## Pd9In2Sn (No. 164)
r²SCAN results
ρ_calc: 11.30 g/cc
mean nearest-neighbour (NN) spacing: 2.819 angstrom
unit-cell parameter a: 5.656 angstrom
c: 6.928 angstrom
mean interatomic distance between tin and its 12 nearest neighbouring atoms: 2.823 angstrom
mean interatomic distance between indium and its 12 nearest neighbouring atoms: 2.831 angstrom

## K4CdP2 (R-3m)
PET-OMAD-S (machine-learned potential) results
elastic stiffness c44: 4.89 GPa
Poisson's ratio (Voigt–Reuss–Hill average): 0.294
aggregate compressional wave velocity VP: 3.460 km s⁻¹
aggregate shear-wave velocity VS: 1.868 km s⁻¹
Debye temperature (elastic): 189.8 K

## ZrPbPtS6 (P3m1)
r²SCAN+rVV10 results
ρ_calc: 5.797 g/cc
mean nearest-neighbour (NN) spacing: 2.541 angstrom
unit-cell parameter a: 3.664 angstrom
c: 16.89 angstrom
average distance from the Pb site to its 6 nearest neighbors: 2.644 angstrom

## Ti6WMoC4 (No. 160)
LDA results
volume per atom: 12.3 Å^3/atom

## HfNiP (No. 187)
LDA (VWN) results
mean density of states in a window of roughly ±0.2 eV centred on EF: 0.549 states/eV per atom
average Fermi velocity: 4.282 10⁵ m/s

## TiSi2C3 (No. 156)
PET-OMAD-S (machine-learned potential) results
bulk modulus K: 190 GPa

## AgCuIn2Te4 (I-4)
r²SCAN results
frequency of the lowest Γ-point optical mode (negative values denote imaginary frequencies): 39.80 1/cm
lattice thermal conductivity at 300 K, averaged over x, y and z: 3.497 W/m-K
lattice thermal conductivity perpendicular to the c axis at 300 K: 3.506 W/m-K
c-axis κ_lat at 300 K: 3.479 W/m-K
directionally averaged lattice thermal conductivity at 300 K without isotope scattering: 3.514 W/m-K

## ScTiW4 (F-43m)
PET-OMAD-S (machine-learned potential) results
VRH shear modulus G: 82.55 GPa
polycrystalline Young's modulus (Hill): 218.1 GPa
elastic stiffness c11: 293.1 GPa
elastic stiffness c12: 158.3 GPa
elastic stiffness c44: 94.53 GPa
Poisson's ratio (Voigt–Reuss–Hill average): 0.321